Formula, Space group, System, Functional, Result
triclinic Ca₃Mn₃N₅, P1̄, -, r²SCAN, magnetic moment 0.0 μB per atom
AgGaAl, P3m1, -, r²SCAN, "plasma energy 7.58 eV; Fermi-surface rms average of vF 12.0 ×10⁵ m/s; λ × ρ0 10.8 ×10⁻¹⁶ Ω m²; ωp,min 5.65 eV; largest intraband plasma frequency 8.39 eV; best-axis ρλ 9.10 ×10⁻¹⁶ Ω m²"
Ta2Ru3Sn2, R3m, -, r²SCAN, occupation n_5d per Ta atom 3.7; occupied Ta 5d band center relative to the valence band maximum -2.83 eV; occupation n_4d per Ru atom 7.5; occupied Ru 4d band center relative to the valence band maximum -2.75 eV; occupation n_5s per Sn atom 1.3; occupied Sn 5s band center relative to the valence band maximum -8.51 eV
orthorhombic Sc₂Pt₂Ga, Immm, -, r²SCAN, principal EFG component Vzz at the Sc site -1.61 ×10²¹ V/m²; ηQ(Sc) 0.66; absolute value of the nuclear quadrupole coupling constant of scandium 8.55 MHz; position of the highest-frequency peak in the scandium NQR spectrum 1.75 MHz; principal EFG component Vzz at the Ga site 11.6 ×10²¹ V/m²; ηQ(Ga) 0.59
tetragonal Mg₂RhH₅, P4/nmm, -, r²SCAN, volume 9 Å³ per atom
monoclinic CrSO₄·3H₂O, Cc, -, r²SCAN+U, magnetic moment 0.0 μB per atom
orthorhombic Sr₃Al, Cmcm, -, r²SCAN, worst-axis ρ0λ 85.7 ×10⁻¹⁶ Ω m²; transport spin polarisation -25 %
Li2ThGeSe4, P2/m, -, r²SCAN shifted to the HSE06 gap, theoretical onset energy in excess of the band gap Eg 0.90 eV; photon energy at which the direct absorption coefficient reaches 10 μm⁻¹ 2.84 eV; coefficient of direct absorption for 589 nm light 0.012 per μm; ideal solar cell efficiency for a 0.5 μm thick absorber with direct absorption only 7.6 %
NpIrAl4Si2, P4/mmm, 193Ir Mössbauer spectrum, r²SCAN, Ir isomer shift δ (vs. Ir metal) 1.03 mm/s
RbYVCl6, P-31c, -, r²SCAN + spin-orbit coupling, MAE/V -0.0023 MJ/m³; E_MAE -0.0039 meV per magnetic atom; spin magnetisation 0.13 T
SrAu2Ga2Sn, P-3m1, 119Sn Mössbauer spectrum, r²SCAN, tin isomer shift referenced to SnO₂ or CaSnO₃ 2.45 mm/s
tetragonal V₄Fe₃Ru, P4/mmm, -, r²SCAN, wavelength at the reflectance minimum 630 nm; reflectivity at the dip wavelength 51 %
Au8GeSb2, C2/m, -, r²SCAN, occupation n_5s per Sb atom 1.9; mean energy of the filled antimony 5s states measured from the Fermi level -9.28 eV; occupation n_5p per Sb atom 3.3; mean energy of the filled antimony 5p states measured from the Fermi level -3.77 eV
monoclinic Pd₃Ag₄, C2/m, -, r²SCAN, "plasma energy 5.91 eV; Fermi-surface rms average of vF 7.10 ×10⁵ m/s; λ × ρ0 11.1 ×10⁻¹⁶ Ω m²; ωp,min 5.44 eV; largest intraband plasma frequency 6.53 eV; best-axis ρλ 8.32 ×10⁻¹⁶ Ω m²"
triclinic C₉H₁₂O₈Zn, P1̄, -, r²SCAN+rVV10, shear modulus 8.4 GPa; Young's modulus E 22.4 GPa; Poisson's ratio ν 0.34; mass per unit volume 1.92 g/cm^3; K 19.2 GPa; universal anisotropy index (5G_V/GR + KV/KR − 6) 8.6
triclinic C₁₀H₉BrN₄OS, P1̄, -, r²SCAN+rVV10, electron effective mass m* 9.30 mₑ
rhombohedral La₆AsO₁₂, R3̄, -, r²SCAN, theoretical energy gap for the semiconducting spin direction 4.12 eV
monoclinic Sr₂Ru₃B₅, C2, -, r²SCAN, PDOS(EF) of strontium 4d orbitals per eV per atom of Sr 0.24; PDOS(EF) of ruthenium 4d orbitals per eV per atom of Ru 0.39; PDOS(EF) of boron 2p orbitals per eV per atom of B 0.15
hexagonal Zr₅SiSb₃, P6₃/mcm, -, r²SCAN, g(EF) 0.42 per eV per atom
hexagonal LaPd₃Au₂, P6/mmm, -, r²SCAN, PDOS(EF) of lanthanum 5d orbitals per eV per atom of La 0.39; PDOS(EF) of lanthanum 4f orbitals per eV per atom of La 0.036; PDOS(EF) of palladium 4d orbitals per eV per atom of Pd 0.32; PDOS(EF) of gold 5d orbitals per eV per atom of Au 0.065
monoclinic Ca₂LaBiO₆, P2₁/c, -, r²SCAN, volume 15 Å³ per atom
orthorhombic TbPdSn, Pnma, -, r²SCAN, occupation n_5d per Tb atom 2.0; mean energy of the filled terbium 5d states measured from the Fermi level -2.32 eV; occupation n_4d per Pd atom 9.3; mean energy of the filled palladium 4d states measured from the Fermi level -3.33 eV; occupation n_5s per Sn atom 1.3; mean energy of the filled tin 5s states measured from the Fermi level -7.79 eV
tetragonal TaRhPdPt, I4̄m2, -, r²SCAN, minimum Rh–Pd interatomic distance 2.77 Å; minimum Ta–Pt interatomic distance 2.77 Å; minimum Ta–Rh interatomic distance 2.77 Å
Sr2CoN, P4/mmm, -, r²SCAN+rVV10, reflectivity at 450 nm 44 %; reflectivity at 550 nm 43 %; reflectivity at 633 nm 37 %; reflectivity at 650 nm 35 %